## NH3 adsorbed on Ir(111) precovered with 7.8 O per nm², 1.03 nm² cell
rev-vdW-DF2 results
shortest bond from adsorbate N to surface Ir: 2.15 Å
N-H bond length within the adsorbate: 1.03 Å